DFT results

molybdenum(VI) oxide (Ama2); a switching path (energies and Berry phases in r2SCAN+U); ideal switching field 4.7 MV/cm
I-copper tungsten selenide; r2SCAN+rVV10; density 6.33 g/cm³; energy above competing phases 6 meV/atom; cohesive energy 4.29 eV/atom